Relaxed structures from a DFT study of interstitial H near the interface of SiO2 on the polar faces of 4H-SiC (model 3)

They can include metastable forms and reference structures, such as a clean host or a free molecule. Learned potentials proposed many of the starting structures, and made any amorphous part.

A periodic cell (C182H17O124Si238, charge -1), relaxed in HSE06:
561
Lattice="10.6704 11.089 0 -11.524 11.089 0 -0.2774 0.1456 26.3739" pbc="T T T"
C 4.115 4.497 0.612
C 3.268 7.489 0.592
C 3.685 15.584 0.615
C 2.841 18.574 0.597
C -0.971 3.024 0.72
C -5.592 9.644 0.691
C 5.496 9.648 0.673
C -11.486 11.138 0.742
C -3.495 11.876 0.686
C 7.601 11.881 0.669
C -6.499 12.616 0.711
C 4.587 12.614 0.693
C -1.4 14.101 0.743
C -4.393 14.855 0.685
C 6.702 14.862 0.674
C 1.953 2.183 0.754
C 1.15 5.224 0.753
C -1.808 5.964 0.806
C -4.792 6.712 0.773
C 6.308 6.712 0.769
C 0.33 8.173 0.805
C -2.588 8.98 0.827
C 8.514 8.979 0.807
C -8.688 10.412 0.837
C 2.41 10.415 0.847
C -0.393 11.143 0.762
C 1.522 13.274 0.761
C 0.72 16.312 0.76
C -2.232 17.057 0.801
C -0.102 19.266 0.811
Si -7.817 13.841 1.247
Si 3.281 13.838 1.248
Si -1.318 1.273 1.264
Si 0.719 3.5 1.344
Si -2.256 4.235 1.348
Si 2.859 5.744 1.272
Si -6.092 7.94 1.314
Si 5.007 7.947 1.306
Si -6.916 10.885 1.291
Si 4.188 10.89 1.308
Si -1.755 12.353 1.289
Si -4.792 13.117 1.32
Si 6.293 13.125 1.3
Si -2.679 15.334 1.332
Si -5.681 16.074 1.311
Si 5.417 16.071 1.313
Si 2.432 16.829 1.277
Si -0.112 6.455 1.381
Si -3.073 7.201 1.361
Si 2.026 8.663 1.386
Si -0.871 9.445 1.421
Si -3.925 10.18 1.38
Si 7.171 10.173 1.353
Si 0.294 14.588 1.353
Si -0.538 17.55 1.383
Si -3.497 18.298 1.357
Si 1.594 19.751 1.384
Si -1.306 20.543 1.436
Si -9.907 11.633 1.627
Si 1.198 11.634 1.636
C -1.315 1.292 3.15
C 0.75 3.506 3.234
C -2.255 4.207 3.235
C 2.881 5.732 3.182
C -3.086 7.212 3.242
C -6.095 7.945 3.207
C 4.998 7.935 3.201
C 7.149 10.103 3.193
C -3.933 10.161 3.249
C -6.929 10.888 3.204
C 4.191 10.896 3.215
C -1.797 12.363 3.21
C -4.799 13.11 3.206
C 6.255 13.149 3.155
C -7.804 13.852 3.171
C 3.28 13.854 3.172
C 0.311 14.59 3.241
C -2.674 15.322 3.223
C -5.67 16.068 3.199
C 5.423 16.079 3.2
C 2.451 16.822 3.186
C -3.509 18.293 3.239
C -0.103 6.456 3.262
C 2.04 8.668 3.269
C -0.923 9.425 3.294
C -0.532 17.553 3.263
C 1.606 19.759 3.269
C -1.373 20.538 3.304
C -9.903 11.631 3.416
C 1.188 11.633 3.424
Si 2.453 4.005 3.829
Si -3.518 5.456 3.839
Si 4.577 6.217 3.831
Si 6.716 8.422 3.836
Si -3.087 13.597 3.841
Si -6.092 14.346 3.821
Si 4.998 14.351 3.809
Si 2.025 15.091 3.832
Si -3.95 16.563 3.84
Si 4.152 17.307 3.835
Si 0.314 1.796 3.893
Si -0.552 4.724 3.861
Si 1.606 6.945 3.873
Si -1.375 7.692 3.884
Si -4.378 8.428 3.853
Si -7.363 9.171 3.865
Si 3.75 9.185 3.861
Si 0.768 9.886 3.95
Si -2.22 10.65 3.878
Si 8.796 10.73 3.894
Si -5.226 11.386 3.85
Si 5.976 11.416 3.87
Si -8.182 12.137 3.887
Si 2.932 12.13 3.888
Si -0.116 12.882 3.912
Si 7.982 13.49 3.863
Si -0.965 15.83 3.866
Si 1.177 18.037 3.874
Si -1.806 18.806 3.882
Si 0.317 20.979 3.947
H 7.586 11.888 4.46
C 2.46 4.002 5.733
C -3.523 5.479 5.739
C 4.584 6.216 5.729
C -4.379 8.429 5.746
C 6.718 8.425 5.738
C -5.225 11.383 5.743
C -3.09 13.6 5.738
C -6.084 14.345 5.72
C 5.011 14.347 5.716
C 2.031 15.091 5.736
C -3.949 16.563 5.736
C 4.156 17.308 5.732
C 0.32 1.789 5.781
C -2.658 2.535 5.765
C -0.526 4.743 5.758
C 1.609 6.952 5.766
C -1.38 7.696 5.774
C -7.359 9.174 5.76
C 3.735 9.172 5.76
C 0.759 9.901 5.823
C -2.23 10.647 5.769
C 8.879 10.637 5.79
C 5.855 11.378 5.767
C -8.195 12.135 5.773
C 2.898 12.135 5.777
C -0.11 12.877 5.791
C -0.955 15.828 5.759
C 1.182 18.041 5.766
C -1.806 18.783 5.775
C 0.335 20.99 5.823
Si -4.803 13.112 6.347
Si -5.661 16.074 6.346
Si 5.437 16.071 6.344
Si 0.754 3.513 6.379
Si -2.234 4.251 6.362
Si 2.886 5.721 6.372
Si -0.096 6.463 6.386
Si -3.092 7.199 6.366
Si -6.086 7.936 6.37
Si 5.014 7.938 6.366
Si 2.042 8.669 6.408
Si -0.954 9.414 6.412
Si -3.943 10.148 6.369
Si 7.155 10.15 6.371
Si -6.928 10.894 6.381
Si 4.165 10.892 6.387
Si -9.918 11.643 6.399
Si 1.184 11.643 6.403
Si -1.813 12.373 6.383
Si 9.281 12.375 6.385
Si 6.298 13.11 6.352
Si -7.786 13.864 6.365
Si 3.315 13.863 6.365
Si 0.329 14.604 6.384
Si -2.663 15.333 6.355
Si 2.458 16.811 6.373
Si -0.525 17.555 6.386
Si -3.519 18.292 6.362
Si 1.612 19.76 6.408
Si -1.38 20.502 6.416
C -2.224 4.255 8.247
C -4.804 13.107 8.231
C 6.291 13.11 8.239
C -7.791 13.862 8.248
C 3.306 13.862 8.25
C -2.653 15.337 8.237
C -5.662 16.074 8.233
C 5.435 16.074 8.235
C -3.511 18.291 8.249
C 0.762 3.514 8.272
C 2.882 5.724 8.264
C -0.09 6.477 8.279
C -3.084 7.204 8.251
C -6.088 7.933 8.259
C 5.009 7.933 8.258
C 2.035 8.675 8.299
C -0.953 9.42 8.303
C -3.941 10.14 8.257
C 7.156 10.137 8.263
C -6.935 10.891 8.264
C 4.157 10.89 8.272
C -9.919 11.644 8.297
C 1.177 11.643 8.299
C -1.809 12.369 8.258
C 9.292 12.37 8.265
C 0.335 14.602 8.274
C 2.456 16.813 8.265
C -0.516 17.564 8.279
C 1.609 19.763 8.299
C -1.375 20.505 8.31
Si -3.94 3.754 8.832
Si -4.369 14.842 8.828
Si 2.039 2.283 8.913
Si -0.951 3.004 8.871
Si 4.152 4.489 8.882
Si 1.18 5.239 8.907
Si -1.797 5.981 8.88
Si -4.789 6.711 8.862
Si 6.308 6.713 8.861
Si 3.307 7.438 8.917
Si 0.33 8.196 8.942
Si -2.654 8.915 8.916
Si -5.653 9.657 8.88
Si 5.444 9.657 8.881
Si -8.641 10.402 8.912
Si 2.457 10.401 8.917
Si -0.535 11.147 8.927
Si 10.562 11.146 8.928
Si -3.516 11.871 8.857
Si 7.582 11.87 8.857
Si -6.522 12.626 8.866
Si 4.576 12.624 8.869
Si 1.615 13.371 8.915
Si -1.377 14.092 8.87
Si 3.726 15.577 8.883
Si 0.754 16.328 8.909
Si -2.224 17.069 8.875
Si 2.88 18.527 8.919
Si -0.096 19.284 8.945
Si -3.08 20.004 8.917
C -3.935 3.756 10.696
C -4.779 6.716 10.74
C -3.522 11.858 10.728
C 7.576 11.858 10.731
C -6.531 12.624 10.749
C -1.375 14.081 10.748
C -4.362 14.844 10.691
C -5.206 17.804 10.739
C -0.114 0.066 10.84
C -0.948 2.993 10.751
C 4.144 4.49 10.775
C 1.176 5.243 10.808
C -1.778 5.987 10.764
C 3.298 7.433 10.829
C -2.642 8.905 10.83
C -5.655 9.65 10.765
C 5.441 9.649 10.767
C -8.642 10.407 10.808
C 2.453 10.406 10.811
C -0.542 11.155 10.838
C 4.565 12.624 10.753
C -9.479 13.379 10.823
C 1.618 13.379 10.824
C 3.717 15.579 10.777
C 0.749 16.332 10.809
C -2.205 17.073 10.76
C 2.872 18.522 10.829
C -3.068 19.993 10.832
C 0.337 8.212 10.863
C -0.089 19.299 10.866
Si -2.216 4.249 11.3
Si -5.223 4.986 11.295
Si -4.803 13.111 11.27
Si 6.294 13.111 11.271
Si -2.643 15.337 11.298
Si -5.651 16.076 11.293
Si 0.738 3.518 11.403
Si -3.074 7.159 11.428
Si -6.074 7.919 11.382
Si 5.023 7.919 11.381
Si -3.943 10.139 11.378
Si 7.154 10.139 11.378
Si -6.926 10.893 11.383
Si 4.17 10.892 11.385
Si -9.918 11.65 11.431
Si 1.179 11.65 11.432
Si -1.859 12.383 11.419
Si 9.239 12.383 11.419
Si 0.312 14.606 11.403
Si -3.501 18.248 11.427
Si 2.871 5.704 11.467
Si -0.086 6.481 11.457
Si -9.047 8.698 11.487
Si 2.049 8.698 11.488
Si -0.948 9.439 11.508
Si -7.764 13.869 11.46
Si 3.334 13.869 11.462
Si 2.445 16.792 11.469
Si -0.513 17.569 11.457
Si -1.375 20.528 11.509
C -2.188 4.26 13.123
C -5.241 4.993 13.11
C -4.808 13.09 13.079
C 6.289 13.09 13.081
C -2.615 15.349 13.12
C -5.668 16.081 13.107
C 0.71 3.526 13.284
C -6.068 7.885 13.256
C 5.029 7.884 13.255
C -3.956 10.113 13.252
C 7.141 10.113 13.253
C -6.905 10.888 13.268
C 4.191 10.888 13.27
C -9.917 11.685 13.315
C 1.179 11.685 13.316
C -1.915 12.396 13.345
C 9.183 12.397 13.346
C 0.281 14.614 13.284
C 2.864 5.682 13.428
C -0.06 6.495 13.377
C -3.069 7.11 13.354
C -9.014 8.729 13.424
C 2.083 8.728 13.424
C -7.727 13.877 13.441
C 3.369 13.877 13.443
C 2.437 16.771 13.43
C -0.488 17.583 13.377
C -3.496 18.198 13.352
C -0.942 9.467 13.47
C -1.368 20.555 13.471
Si 0.238 1.803 13.83
Si -2.816 2.661 13.843
Si 4.633 6.143 13.848
Si -4.355 8.355 13.829
Si 6.742 8.355 13.828
Si -5.198 11.427 13.761
Si 5.899 11.427 13.761
Si -0.189 12.892 13.83
Si -3.243 13.75 13.841
Si -0.583 4.768 13.878
Si -3.561 5.269 13.864
Si -8.163 12.119 13.908
Si 2.934 12.119 13.909
Si -5.874 14.396 13.871
Si 5.223 14.395 13.873
Si -1.011 15.857 13.878
Si -3.988 16.358 13.861
Si 4.206 17.232 13.852
Si 2.389 3.92 14.028
Si 1.651 7.003 14.028
Si -1.383 7.689 14.003
Si -7.239 9.166 13.952
Si 3.859 9.165 13.953
Si -2.319 10.667 13.985
Si 8.778 10.667 13.986
Si 1.962 15.008 14.029
Si 1.223 18.093 14.029
Si -1.81 18.778 14.003
Si -10.29 10.001 14.058
Si 0.808 10.001 14.059
C -3.935 3.736 15.086
C -4.361 14.824 15.084
O 0.091 1.876 15.442
O 6.026 11.648 15.377
O -5.067 11.651 15.376
O -0.339 12.965 15.442
O -0.884 4.842 15.511
O -6.242 5.938 15.463
O 4.855 5.938 15.459
H -1.402 7.66 15.485
O -4.386 8.253 15.454
O 6.713 8.251 15.453
O -8.102 11.937 15.532
O 2.993 11.939 15.532
O -1.316 15.93 15.51
H -1.83 18.747 15.485
O -6.862 9.144 15.583
O 4.237 9.14 15.584
O -2.637 10.679 15.62
O 8.459 10.681 15.621
O 2.05 3.642 15.661
O 1.769 7.203 15.667
O -10.085 10.255 15.704
O 1.013 10.255 15.705
O 1.62 14.731 15.662
O 1.342 18.294 15.668
H -3.931 3.729 16.171
H -4.358 14.818 16.168
Si -3.983 11.1 16.438
Si 7.112 11.1 16.438
Si 1.013 2.657 16.504
Si -5.54 8.742 16.474
Si 5.559 8.739 16.474
Si 0.583 13.746 16.504
Si -9.129 11.267 16.583
Si 1.967 11.267 16.584
Si -0.578 4.893 17.094
Si 4.715 6.044 17.053
Si -1.009 15.982 17.093
Si 4.286 17.135 17.058
Si 1.867 6.765 17.221
Si 1.438 17.854 17.221
O -4.793 9.947 17.259
O 6.306 9.945 17.26
O -9.821 12.547 17.321
O 1.273 12.547 17.322
O 0.006 3.438 17.498
O 0.598 5.876 17.498
O 3.182 5.886 17.477
O -5.875 7.529 17.487
O 5.228 7.524 17.487
O -3.607 12.277 17.458
O 7.483 12.281 17.456
O -0.425 14.527 17.498
O 0.167 16.966 17.494
O 2.753 16.975 17.478
O -8.385 10.544 17.807
O 2.715 10.546 17.806
O -6.02 15.936 17.775
O 5.078 15.946 17.787
O -1.761 5.501 18.022
O -2.192 16.591 18.022
O 1.832 7.856 18.413
O 1.401 18.943 18.416
Si 7.18 12.748 18.949
Si -3.914 12.746 18.95
O -4.483 14.256 18.986
O 6.617 14.26 18.99
Si -5.793 15.182 19.182
Si 5.311 15.189 19.193
Si -1.464 6.281 19.441
O -0.574 7.652 19.425
Si -8.517 10.539 19.419
Si 2.589 10.539 19.419
Si -1.892 17.364 19.443
O -1.006 18.738 19.43
O -7.048 14.257 19.616
O 4.055 14.266 19.629
Si 0.924 8.222 19.717
O -4.988 11.767 19.678
O 6.103 11.772 19.676
Si 0.492 19.309 19.72
O -9.935 9.831 19.833
O 1.17 9.832 19.834
O -2.524 12.681 19.776
O 8.574 12.674 19.769
O -7.264 9.627 19.913
O 3.842 9.623 19.908
O -2.916 6.708 19.983
O -3.342 17.779 20
O -8.462 12.034 20.057
O 2.646 12.034 20.056
O -5.087 5.22 20.321
O -5.529 16.305 20.307
O -0.692 5.187 20.366
O -1.109 16.267 20.357
O -5.222 7.871 20.496
O 5.881 7.863 20.511
Si -4.313 6.565 20.769
Si -7.674 13.273 20.751
Si 3.428 13.274 20.757
Si -4.746 17.636 20.775
Si -6.318 8.938 21.029
Si 4.784 8.936 21.03
O 1.372 7.629 21.166
O 0.945 18.719 21.169
Si -5.241 11.691 21.288
Si 5.858 11.692 21.287
Si -2.466 12.769 21.383
Si 8.639 12.754 21.376
O -5.507 10.16 21.735
O 5.594 10.16 21.732
O -6.496 12.629 21.657
O 4.604 12.629 21.663
O 2.506 14.147 21.747
O -8.588 14.152 21.742
O -1.64 3.156 21.802
Si -0.734 4.482 21.818
O -2.089 14.264 21.808
Si -1.161 15.577 21.815
O -7.277 8.135 22.037
O 3.817 8.14 22.036
O -1.406 11.737 22.015
O 9.691 11.711 22
O -3.921 12.332 21.968
O 7.18 12.33 21.962
O 2.802 5.709 22.093
O 2.37 16.793 22.094
O -3.968 6.399 22.342
Si 2.478 7.285 22.3
O -4.415 17.436 22.348
Si 2.052 18.37 22.302
O 0.71 4.151 22.428
O 0.278 15.232 22.428
Si 2.309 4.262 22.621
Si 1.877 15.346 22.623
O -1.465 5.514 22.796
O -1.882 16.63 22.78
O -2.347 9.643 23.284
O 8.78 9.603 23.268
Si -2.847 5.998 23.425
Si -3.278 17.057 23.423
Si 9.506 11.04 23.454
Si -1.599 11.067 23.467
O 2.026 7.606 23.857
O 1.606 18.69 23.86
O -11.218 11.046 24.119
O -0.13 11.048 24.133
O 2.717 4.189 24.2
O 2.278 15.276 24.204
O -2.412 7.28 24.285
O -2.891 18.339 24.298
Si -3.024 8.736 24.44
Si -3.454 19.817 24.431
O -3.38 4.945 24.49
O -4.628 8.612 24.546
O 6.464 8.654 24.53
O -2.508 11.929 24.475
O 8.58 11.886 24.455
O -3.754 15.964 24.481
O -6.246 15.231 24.621
O 4.835 15.19 24.624
O -7.118 9.093 24.697
O 3.968 9.106 24.681
O -5.131 11.086 24.683
O 5.935 11.128 24.676
O -4.417 13.502 24.684
O 6.748 13.538 24.662
O 4.068 6.405 24.767
O 3.645 17.48 24.77
Si 3.913 4.824 25.119
Si -7.922 7.723 25.064
Si 3.17 7.736 25.059
Si 3.483 15.898 25.123
Si -5.702 9.661 25.215
Si 5.379 9.691 25.201
Si -3.94 12.075 25.211
Si 7.156 12.089 25.197
Si -4.773 14.959 25.209
Si 6.323 14.97 25.205
Si -10.697 11.479 25.577
Si 0.394 11.488 25.587
O 1.373 1.96 25.728
O 0.929 13.059 25.734
O -2.545 9.413 25.816
O 8.585 9.384 25.8
O -9.347 10.548 25.8
O 1.742 10.559 25.811
H -1.216 3.222 25.998
H 0.815 5.367 26.03
H 6.051 6.861 26.048
H -6.769 12.744 25.987
H 4.292 12.729 25.97
H -1.641 14.269 26.02
H 0.386 16.45 26.036
H -2.056 6.121 26.091
H -5.048 6.86 26.053
H 0.051 8.33 26.083
H -2.474 17.22 26.086
H -0.388 19.428 26.089
